orthorhombic ZnScCrO₄ (Imma), 600 K by r2SCAN+U => intragrain lattice thermal conductivity along a for a grain size of 100 nm 6.0 W/m-K, κL along b in a single 100 nm grain 6.5 W/m-K, c-axis lattice thermal conductivity of a single 100 nm grain 6.0 W/m-K
orthorhombic BaSn (Cmcm) by HSE06 + spin-orbit coupling => undoped thermopower at 300 K with ∇T along a 5 uV/K, undoped thermopower at 600 K with ∇T along a 15 uV/K, undoped thermopower at 900 K with ∇T along a 25 uV/K, intrinsic Sbb(300 K) -48 uV/K, intrinsic Sbb(600 K) -96 uV/K, intrinsic Sbb(900 K) -132 uV/K